Calculated properties

## hydroxylated monoclinic ZrO2(-111), with 4.5 bridging OH per nm², carrying the product of O-H* + Ru(dmpd)2 → O-Ru(dmpd)* + Hdmpd, H2 adsorbed, at a gas pressure of 10 Pa, in a 1.33 nm² simulation cell
transition-state theory on rev-vdW-DF2//r2SCAN+rVV10 results
remark: not checked against measurements; includes a rearrangement of the surface; the precursor's own reaction is doubtful
base-10 logarithm of the equilibrium fractional coverage of the intact adsorbate at 250 °C, without reactions: -8.3

## a-SiO2 (4.1 OH/nm²), reaction [C8H17O3P]H* + Hf(NMe2)4 → [C8H17O3P]Hf(NMe2)3* + HNMe2 (Hf(NMe2)4 = tetrakis(dimethylamido)hafnium) at a full inhibitor layer of octylphosphonic acid (bound by OctPO3H2 + OH* → PC8H18O3* + H2O; 4.1 per nm²), at a gas pressure of 10 Pa, in a 1.45 nm² simulation cell
transition-state theory on rev-vdW-DF2//r2SCAN+rVV10 results
remark: not checked against measurements; a product has no bond to the surface, and might desorb; one patch of a glass that a learned potential made; the slab has a lower form; with estimated vibrations
log10 of the backward rate constant (s⁻¹) at 250 °C: 12.2

## a-HfO2 (6.7 OH/nm²), reaction [C6H6N]* + HfCp(OMe)3 → OMe* + [C6H6N]Hf(C5H5)(OMe)2 (HfCp(OMe)3 = (cyclopentadienyl)trimethoxohafnium) at a full inhibitor layer of aniline (bound by aniline + OH* → C6H6N* + H2O; 4.2 per nm²), at a gas pressure of 10 Pa, in a 1.19 nm² simulation cell
transition-state theory on HSE06-D3(BJ)//r2SCAN+rVV10 results
remark: not checked against measurements; one patch of a glass that a learned potential made; with estimated vibrations
Arrhenius activation energy of the reaction from the adsorbed state at 250 °C: 1.82 eV
log10 of the first-order rate constant for reaction of the adsorbed species, in s⁻¹, at 250 °C: -10.1
log10 of the backward rate constant (s⁻¹) at 250 °C: -5.6
lg of the reactive collision probability at the surface at 250 °C: -22.4

## amorphous Si2N2O with 1.7 NH2, 3.4 OH and 3.4 NH per nm², reaction O-H* + Ru(dmbd)(CO)3 → O-Ru(CO)3(dmbd·H)* (Ru(dmbd)(CO)3 = tricarbonyl(2,3-dimethylbutadiene)ruthenium), 1.18 nm² cell, gas at 10 Pa
transition-state theory on r2SCAN+rVV10 results
remark: this method missed its lab check on sticking probabilities; its edge-sharing tetrahedra may be unusually reactive; one patch of a glass that a learned potential made; the slab has a lower form; with estimated vibrations
log10 of the first-order pre-exponential factor for reaction of the adsorbed species in s⁻¹ at 250 °C: 13.2
log10 of the first-order rate constant for reaction of the adsorbed species, in s⁻¹, at 250 °C: -7.8